Calculated properties

Compound & Symmetry & Functional & Result \\
\hline
HfAgB & #164 & r2SCAN meta-GGA & interband ε2 (0.5 eV) 118; interband ε2 (0.75 eV) 81; interband ε2 (1 eV) 37; interband ε2 (1.25 eV) 26; interband ε2 (1.5 eV) 27; interband ε2 (2 eV) 16 \\
AsOF & #33 & r2SCAN+rVV10 & electron density of states mass 2.3 m_e; effective density of conduction states at 300 K 8.7e+19 per cm³; distance to the next conduction band 0.00 eV; hole mass 1.8 m_e; hole density of states mass 2.1 m_e; effective density of valence states at 300 K 7.7e+19 per cm³ \\
Sc2Rh3Ir3 & #47 & r2SCAN meta-GGA & states at the Fermi level 0.98 per eV per atom \\
TmCoO3 & Pnma & r2SCAN+U & nearest neighbours (Co–O) 1.91 Å; nearest neighbours (Tm–O) 2.18 Å \\
Hf2ZrRu5B2 & #127 & r2SCAN meta-GGA & interband ε2 (3 eV) 25; interband ε2 (5 eV) 15 \\
FrHgCmSe3 & Cmcm & HSE06 hybrid DFT & calculated least direct gap 2.22 eV; calculated band gap with spin-orbit coupling 2.05 eV \\
C6H9ClN2O2 & #15 & r2SCAN+rVV10 & electrons per atom (filled shells, N 2p) 3.4; band centre from the valence band top (filled shells, N 2p) -5.12 eV; electrons per atom (filled shells, Cl 3p) 5.6; band centre from the valence band top (filled shells, Cl 3p) -0.86 eV \\
Zr2Ru & #123 & r2SCAN meta-GGA & wavelength (dip in reflectance) 430 nm; reflectance (dip in reflectance) 50 % \\